{"formula": "Sn2Si3C4Ge", "sg": "R3m", "case": "+1% biaxial strain in the (0001) plane", "xc": "revPBE", "density of states N(E) averaged over approximately E_F ± 0.2 eV [states/eV per atom]": 0.092}
{"formula": "TiNbSr2O6", "sg": "#123", "case": "-1.5% biaxial strain in the (001) plane", "xc": "PBEsol", "density of states N(E) averaged over approximately E_F ± 0.2 eV [states/eV per atom]": 0.184, "energy relative to the unstrained structure [meV atom⁻¹]": 7.821, "direction-averaged in-plane stress σ_ip (positive for tension) [GPa]": -6.745}
{"formula": "SnGe", "sg": "#156", "case": "+2.4% biaxial strain in the (0001) plane, other dimensions held", "xc": "PBEsol", "density of states N(E) averaged over approximately E_F ± 0.2 eV [states/eV per atom]": 0.107, "energy relative to the unstrained structure [meV atom⁻¹]": 11.17, "direction-averaged in-plane stress σ_ip (positive for tension) [GPa]": 2.663}
{"formula": "HfTa2C3", "sg": "#139", "xc": "LDA", "density of states N(E) averaged over approximately E_F ± 0.2 eV [states/eV per atom]": 0.289}
{"formula": "PdCoGe2", "sg": "#4", "xc": "revPBE", "density of states N(E) averaged over approximately E_F ± 0.2 eV [states/eV per atom]": 0.508}
{"formula": "η-Sn4Au", "sg": "#68", "xc": "PBE", "remark": "doubtful", "density of states N(E) averaged over approximately E_F ± 0.2 eV [states/eV per atom]": 0.414}
{"formula": "HfZrTaNb2N5", "sg": "Imm2", "case": "+2.4% shear strain between [001] and [100]", "xc": "vdW-DF-C09", "density of states N(E) averaged over approximately E_F ± 0.2 eV [states/eV per atom]": 0.370}
{"formula": "TaBaO3", "sg": "#221", "xc": "r2SCAN", "density of states N(E) averaged over approximately E_F ± 0.2 eV [states/eV per atom]": 0.233}
{"formula": "sudburyite (PdSb)", "sg": "P63/mmc", "xc": "PBE", "density of states N(E) averaged over approximately E_F ± 0.2 eV [states/eV per atom]": 0.474}
{"formula": "Ga2NAs", "sg": "P3m1", "case": "+2.4% biaxial strain in the (0001) plane", "xc": "PBE", "density of states N(E) averaged over approximately E_F ± 0.2 eV [states/eV per atom]": 0.133}
{"formula": "GaNi3", "sg": "#221", "xc": "PBEsol", "density of states N(E) averaged over approximately E_F ± 0.2 eV [states/eV per atom]": 0.932, "Fermi-surface average of v_F [10⁵ m/s]": 2.365, "DOS spin polarization near E_F [%]": -40.67, "largest on-site spin moment [μ_B]": 0.258, "direction-averaged Drude plasma frequency [eV]": 4.359, "ρ_0λ averaged over transport directions [10⁻¹⁶ Ω m²]": 9.406}
{"formula": "Pt4GeSi3", "sg": "#6", "case": "+2% uniaxial strain along [100]", "xc": "LDA", "density of states N(E) averaged over approximately E_F ± 0.2 eV [states/eV per atom]": 0.242, "energy relative to the unstrained structure [meV atom⁻¹]": 2.889, "uniaxial stress (tension positive) [GPa]": 2.897}
{"formula": "VZrHfTe6", "sg": "#156", "case": "+3% uniaxial strain along [1-100]", "xc": "PBE+D3(BJ)", "density of states N(E) averaged over approximately E_F ± 0.2 eV [states/eV per atom]": 0.484, "DOS spin polarization near E_F [%]": 41.38, "largest on-site spin moment [μ_B]": 1.394, "uniaxial stress (tension positive) [GPa]": 1.748}
{"formula": "YPbPS", "sg": "P4/mmm", "case": "+2.4% biaxial strain in the (001) plane, other dimensions held", "xc": "r2SCAN", "density of states N(E) averaged over approximately E_F ± 0.2 eV [states/eV per atom]": 0.047, "energy relative to the unstrained structure [meV atom⁻¹]": 16.49, "direction-averaged in-plane stress σ_ip (positive for tension) [GPa]": 4.280}
{"formula": "Al4Ni3", "sg": "#12", "case": "-1% uniaxial strain along [010]", "xc": "PBEsol", "density of states N(E) averaged over approximately E_F ± 0.2 eV [states/eV per atom]": 0.491, "energy relative to the unstrained structure [meV atom⁻¹]": 0.289, "uniaxial stress (tension positive) [GPa]": -0.815}
{"formula": "ReMoSSe3", "sg": "#156", "case": "at 1 GPa", "xc": "PBE+D3(BJ)", "density of states N(E) averaged over approximately E_F ± 0.2 eV [states/eV per atom]": 0.557}
{"formula": "Al2CoRh", "sg": "#123", "xc": "r2SCAN", "density of states N(E) averaged over approximately E_F ± 0.2 eV [states/eV per atom]": 0.252, "Fermi-surface average of v_F [10⁵ m/s]": 4.992, "DOS spin polarization near E_F [%]": 48.48, "largest on-site spin moment [μ_B]": 0.587}
{"formula": "rock-salt TiN", "sg": "Fm-3m", "xc": "AM05", "density of states N(E) averaged over approximately E_F ± 0.2 eV [states/eV per atom]": 0.401, "Fermi-surface average of v_F [10⁵ m/s]": 7.379}
{"formula": "Sn3SSe5", "sg": "#156", "case": "on the lattice of Pt3SSe5", "xc": "rev-vdW-DF2", "density of states N(E) averaged over approximately E_F ± 0.2 eV [states/eV per atom]": 0.254}
{"formula": "gamma′-tetracobalt nitride", "xc": "PBEsol", "density of states N(E) averaged over approximately E_F ± 0.2 eV [states/eV per atom]": 1.329, "DOS spin polarization near E_F [%]": -79.11, "G_H [GPa]": 111.2, "aggregate Young's modulus Y (VRH) [GPa]": 290.8, "elastic constant C11 [GPa]": 460.7, "elastic constant C12 [GPa]": 147.4}
{"formula": "In3Cd2RhCe", "sg": "#115", "case": "+2% biaxial strain in the (100) plane", "xc": "PBEsol", "density of states N(E) averaged over approximately E_F ± 0.2 eV [states/eV per atom]": 1.320, "DOS spin polarization near E_F [%]": 57.44, "largest on-site spin moment [μ_B]": 0.540, "energy relative to the unstrained structure [meV atom⁻¹]": 7.543, "direction-averaged in-plane stress σ_ip (positive for tension) [GPa]": 2.758}
{"formula": "Al2Ga", "sg": "#139", "xc": "PBE", "remark": "doubtful", "density of states N(E) averaged over approximately E_F ± 0.2 eV [states/eV per atom]": 0.358}
{"formula": "CuNi3", "sg": "#139", "xc": "PBE", "remark": "doubtful", "density of states N(E) averaged over approximately E_F ± 0.2 eV [states/eV per atom]": 1.246}
{"formula": "ZnCd4O5", "sg": "#87", "xc": "PBEsol", "remark": "doubtful", "density of states N(E) averaged over approximately E_F ± 0.2 eV [states/eV per atom]": 0.043}
{"formula": "IrPdSi2", "sg": "#11", "xc": "LDA", "density of states N(E) averaged over approximately E_F ± 0.2 eV [states/eV per atom]": 0.245}
{"formula": "VWSSe3", "case": "atomically thin sheet, on the lattice of WMoSSe3", "xc": "PBE", "density of states N(E) averaged over approximately E_F ± 0.2 eV [states/eV per atom]": 0.634}
{"formula": "Mn2La2I", "sg": "#187", "case": "+4.5% shear strain between [1-100] and [0001]", "xc": "LAK", "remark": "doubtful: the cells may differ in a second way, such as a distortion that only some of them made, so their differences needn't come from the stated change", "density of states N(E) averaged over approximately E_F ± 0.2 eV [states/eV per atom]": 0.470, "energy relative to the unstrained structure [meV atom⁻¹]": -0.872, "shearing stress (τ) [GPa]": 0.998}
{"formula": "Pb3Na", "sg": "#123", "case": "-0.75% biaxial strain in the (110) plane", "xc": "WC", "remark": "doubtful", "density of states N(E) averaged over approximately E_F ± 0.2 eV [states/eV per atom]": 0.525, "Fermi-surface average of v_F [10⁵ m/s]": 5.303}
{"formula": "Nb", "sg": "Im-3m", "xc": "PBE", "density of states N(E) averaged over approximately E_F ± 0.2 eV [states/eV per atom]": 1.530, "Fermi-surface average of v_F [10⁵ m/s]": 5.532}
{"formula": "W2CSi", "sg": "R-3m", "case": "at 1.5 GPa", "xc": "PBE", "density of states N(E) averaged over approximately E_F ± 0.2 eV [states/eV per atom]": 0.548, "Fermi-surface average of v_F [10⁵ m/s]": 5.022}
{"formula": "CoAgZn2", "sg": "P4/mmm", "case": "+1% biaxial strain in the (001) plane", "xc": "r2SCAN", "remark": "doubtful", "density of states N(E) averaged over approximately E_F ± 0.2 eV [states/eV per atom]": 0.423}
{"formula": "Pb3Si5", "sg": "#21", "xc": "PBEsol", "density of states N(E) averaged over approximately E_F ± 0.2 eV [states/eV per atom]": 0.433}